Calculated properties

lanthanum aluminum antimonide La5Al2Sb (I4/mcm) by r2SCAN meta-GGA -> V/N 31.6 A^3/atom
Sc3CoGa5 intermetallic (P-62m) by r2SCAN meta-GGA -> first-neighbor distance r(Co–Ga) 2.54 Å, nearest-neighbour spacing d(Ga–Ga) 2.57 Å, first-neighbor distance r(Sc–Co) 2.65 Å
CrTi3Sn2(PO4)6 (R3) by r2SCAN+U -> volume dependence of the magnetic moment, ∂ln m/∂ln V 0.00, bulk modulus B 54.4 GPa
ZnPSeS2 (C2/m) by r2SCAN+rVV10 -> shear modulus 18.2 GPa, Young modulus 46.3 GPa, Poisson's ratio σ 0.27, calculated density 3.78 g/cm^3, bulk modulus B 25.8 GPa, Ranganathan–Ostoja-Starzewski anisotropy index 6.6
ZrNiPtZn intermetallic (F-43m) by r2SCAN meta-GGA -> total magnetic moment per atom 0.00 Bohr magnetons per atom
Sb2Se3 (C2/m) by r2SCAN+rVV10 -> intralayer electron effective mass 0.16 mₑ, m_e* (DOS) 0.38 mₑ, electron effective density of states (Nc) at 300 K 5.8e+18 per cm³, energy separation to the next conduction band 0.52 eV, hole effective mass m_h* 0.44 mₑ, intralayer hole effective mass 0.40 mₑ
Fr2SiS4 (C2/m) by r2SCAN+rVV10 -> energy above the convex hull 0.0 meV atom⁻¹, calculated density 4.43 g/cm^3, SOC-corrected formation energy -1.142 eV atom⁻¹
strontium calcium sulfide SrCa3S4 (P4/mmm) by r2SCAN meta-GGA -> VB1–VB2 splitting 0.00 eV
Mn2CoIr intermetallic (I-4m2) by r2SCAN meta-GGA -> mean Bader effective charge Q_B of Mn 0.62 e, mean Bader effective charge Q_B of Co 0.05 e, mean Bader effective charge Q_B of Ir -1.30 e
sodium thallium oxide Na3TlO2 (Pnma) by r2SCAN meta-GGA -> Tl 6s orbital occupancy per atom 1.5, occupied Tl 6s band center relative to the valence band maximum -4.65 eV, Tl 6p orbital occupancy per atom 1.2, occupied Tl 6p band center relative to the valence band maximum -1.82 eV, O 2p orbital occupancy per atom 5.2, occupied O 2p band center relative to the valence band maximum -1.61 eV
iron aluminum fluoride FeAlF6 (R-3) by r2SCAN+U -> mean Fe spin magnetic moment including the spin polarization it induces 5 Bohr magnetons
ScTi2Cu4 (I4/mmm) by r2SCAN meta-GGA -> shear modulus 56.8 GPa, Young modulus 149 GPa, Poisson's ratio σ 0.31, calculated density 6.51 g/cm^3, bulk modulus B 131 GPa, Ranganathan–Ostoja-Starzewski anisotropy index 1.2
KWO(P2O7) (P2_1/c) by r2SCAN+U -> effective density of states in the valence band at 300 K 5.4e+20 per cm³, energy offset ΔE to the next same-spin valence band 0.00 eV, magnitude of the VBM offset between spin channels 1.88 eV
Na5Tm4Si4O16F (I-4) by r2SCAN meta-GGA -> first-neighbor distance r(Si–O) 1.62 Å, first-neighbor distance r(Tm–O) 2.22 Å, first-neighbor distance r(Na–O) 2.29 Å, first-neighbor distance r(Tm–F) 2.45 Å
HfRhGe (P-62m) by r2SCAN meta-GGA -> intensity reflection coefficient at 450 nm 48 %, intensity reflection coefficient at 550 nm 47 %, intensity reflection coefficient at 633 nm 49 %, intensity reflection coefficient at 650 nm 49 %
La2TiPt4Si3 (P-4m2) by r2SCAN meta-GGA -> EFG V_zz (La) 8.64 ×10²¹ V/m², η_Q(La) 0.21, magnitude of the La quadrupole coupling constant 43.0 MHz, highest NQR transition frequency for La 9.18 MHz, EFG V_zz (Ti) 2.64 ×10²¹ V/m², η_Q(Ti) 0.00
Sr2Pt4ZnAl3 (P-4m2) by r2SCAN meta-GGA -> V/N 19.7 A^3/atom
Sr2Pd3Ge2 (C2/m) by r2SCAN meta-GGA -> mean Bader atomic volume of strontium 19.7 Å³, mean Bader atomic volume of palladium 23.4 Å³, mean Bader atomic volume of germanium 21.9 Å³
BaPdSnBi intermetallic (Cmcm) by r2SCAN+rVV10 -> mean Bader atomic volume of barium 28.3 Å³, mean Bader atomic volume of palladium 24.0 Å³, mean Bader atomic volume of tin 25.0 Å³, mean Bader atomic volume of bismuth 38.6 Å³
lanthanum cobalt rhodium germanide La2CoRhGe4 (Amm2) by r2SCAN meta-GGA -> EFG V_zz (Co) -1.44 ×10²¹ V/m², η_Q(Co) 0.62, magnitude of the Co quadrupole coupling constant 14.6 MHz, highest NQR transition frequency for Co 3.00 MHz, EFG V_zz (Rh) -3.73 ×10²¹ V/m², η_Q(Rh) 0.22
BaAu2Zn4 intermetallic (Pnma) by r2SCAN meta-GGA -> mean Bader effective charge Q_B of Ba 1.30 e, mean Bader effective charge Q_B of Au -1.08 e, mean Bader effective charge Q_B of Zn 0.22 e
Nb4AlGeC2 (P-6m2) by r2SCAN meta-GGA -> maximum ρλ over the transport axes 70.5 ×10⁻¹⁶ Ω m²
Na2BeSnCl6 (R3), 119Sn Mössbauer spectrum by r2SCAN+rVV10 -> Sn isomer shift δ (vs. CaSnO3 or SnO2) 3.68 mm/s, quadrupole splitting ΔE_Q of Sn 0.91 mm/s, EFG V_zz (Sn) -10.9 ×10²¹ V/m², η_Q(Sn) 0.00
NaBaAsF6 (P312) by r2SCAN meta-GGA -> VB1–VB2 splitting 2.65 eV